Calculated properties

We ran r2SCAN+rVV10 on tetragonal (P42/nmc) HfO2 with Y on 9.38% of the cation sites and V on 9.38% of the cation sites (stress-free, one quasi-random Hf26Y3V3O64 cell) and found that its mean q_B(Y) is 2.26 e, its mean q_B(Hf) is 2.73 e, its mean q_B(V) is 2.33 e and its mean q_B(O) is -1.33 e.